## Zn in place of one Ti atom 4.5 Å below the Ti(0001) surface
rev-vdW-DF2 results
remark: magnetic, but relaxed without spin
signed vertical distance of Zn above the clean slab's top atoms: -4.51 Å
off-center displacement of Zn: 0.02 Å
shortest Zn–Ti distance: 2.82 Å
Zn Bader charge: -1.17 e
maximum host-atom displacement Δr_max: 0.07 Å

## bare rutile TiO2(110), ordered monolayer of the sulfonic acid C18H38O3S (R-SO3H → RSO3* + H*, R = octadecyl, H* on a surface anion), 3.49 molecules per nm², 2 per cell
optB88-vdW on rev-vdW-DF2 geometries results
remark: not checked against measurements; sensitive to the slab's thickness
grafting energy per molecule from the vapour onto the ungrafted surface (favourable when negative): -4.04 eV

## monoclinic hafnium(IV) oxide (P21/c), defect pair of substitutional tantalum on the hafnium site and substitutional nitrogen on the oxygen site, in its lowest form at each charge
HSE06 results
remark: not checked against measurements
minimum principal component of the elastic dipole tensor for q = 0 (positive = expansive): -5.6 eV
P2 (q = 0), elastic dipole tensor eigenvalue with P1 ≤ P2 ≤ P3 (positive for expansion): -3.2 eV
maximum eigenvalue of the elastic dipole tensor Pij for q = 0 (positive = expansive): -2.0 eV

## bare Si0.5Ge0.5(100), with buckled dimers (p(2×2)), one impact of a neutral 50 eV Ar atom, incident at 55° from the normal, on a line that passes 1.65 Å from Ge at the top and 1.99 Å from Ge 1.5 Å below the top, slab at 0 K
r2SCAN molecular dynamics results
remark: one trajectory, not a mean
kinetic energy of the remaining atoms at the end of the simulation (555 fs): 3.35 eV
end-of-run PE gain (after 555 fs): 5.90 eV
accumulated damping loss E_damp to the surrounding solid at the last time step (t = 555 fs): 5.92 eV

## adsorbate-free rutile-type SnO2(110), ordered monolayer of the amine C18H39N (R-NH2 → RNH2*, R = octadecyl), 3.11 molecules per nm², 2 per cell
optB88-vdW on rev-vdW-DF2 geometries results
remark: this kind of calculation missed its lab check; sensitive to the slab's thickness; such changes were mostly too negative
coating-induced vacuum level shift without band bending: -2.42 eV

## S-site-doped 2H-MoS2 (P63/mmc) with an atomic ratio F/(S + F) of 2.08% (7.7×10²⁰ cm⁻³), bulk layered crystal, periodic array of neutral dopants, at the undoped r2SCAN+rVV10 lattice, site symmetry m, no spin-orbit coupling
r2SCAN on r2SCAN+rVV10 geometries results
remark: not checked against measurements; another form is close in energy, and other methods may prefer it
calculated mean energy of the in-gap dopant band (majority spin, VBM = 0): 0.27 eV
calculated in-gap impurity band minimum above the VBM (majority spin): 0.22 eV
calculated in-gap impurity band (IB) upper edge for majority spin (VBM = 0): 0.29 eV
occupancy of the majority-spin in-gap impurity band: 100 %
F site-projected character of the majority-spin impurity band (IB) within the bandgap: 6 %
fraction of the majority-spin in-gap impurity band localized on the nearest neighbors of F: 63 %

## diffusion of the pair of substitutional Ge and a vacancy on Al sites along the Σ5 (310)[001] symmetric tilt grain boundary in L12 Al3Sc
RPBE results
remark: not checked against measurements
energy change on moving the defect from bulk Al3Sc to the boundary (negative if energetically favourable): -1.40 eV

## gas-phase abstraction ScCp2Cl + SiH3 → ScCp2 + SiH3Cl
transition-state theory with Eckart tunneling on ωB97M-V//ωB97X-D3(BJ) results
remark: not checked against measurements; overstated, as the saddle lies below the reactants
log10 rate constant (cm3 molecule-1 s-1, 100 °C, high-P limit): -12.3
log10 rate constant (cm3 molecule-1 s-1, 200 °C, high-P limit): -12.6
log10 rate constant (cm3 molecule-1 s-1, 300 °C, high-P limit): -12.9
log10 rate constant (cm3 molecule-1 s-1, 400 °C, high-P limit): -13.1

## InAlP2 in the P-4m2 structure with 12.5% Si occupancy of the Al sublattice (1.4×10²¹ cm⁻³), ordered alloy, periodic array of neutral dopants, at the undoped r2SCAN lattice, no spin-orbit coupling
TASK on r2SCAN geometries results
remark: not checked against measurements
number of free electrons per dopant atom: 1

## cyclo[CH2CH2CH2CH2CH2]* -> cyclo[CH2CH2CH2CH2CH]* + H* on Al-terminated Ni2Al3(10-11)
rev-vdW-DF2 results
remark: this method missed its lab check
forward barrier Ea,fwd, referenced to the adsorbed reactant: 0.96 eV
saddle-point energy with respect to the gaseous reactant: 0.54 eV

## disilicon dinitride oxide (Cmc21), defect pair of substitutional phosphorus on the silicon site and substitutional carbon on the nitrogen site, charge +1, spin 1/2, about C1 symmetry, nucleus: P with 1 O at 1.56 Å, 2 N at 1.63 to 1.65 Å and 1 C at 1.73 Å, part of the defect, 1.73 Å from the atom with the most spin
DD-PBE0 on HSE06 geometries results
remark: the isotropic part lacks core polarization
isotropic ³¹P hyperfine coupling constant: -86.9 MHz
³¹P anisotropic hyperfine coupling constant b (A∥ = a + 2b): 3.98 MHz

## reaction NiCp(NO)* → Ni(cyclo[CCHCHCHCH])(NO)* + H* on Ni/Si-terminated NiSi(111) precovered with 2.6 Si per nm², 1.16 nm² cell
harmonic transition-state theory on optB88-vdW//rev-vdW-DF2 results
remark: the same calculation in rev-vdW-DF2 missed its lab check on clean surfaces' barriers; may be too fast, as any rise to the separated fragments isn't counted
log10 of the reactive uptake coefficient per gas-surface collision at T = 300 °C: 0.0